Calculated properties

N2SrTi (#129) was studied in r2SCAN meta-GGA, where its net spin moment equals 0.00 μB per atom.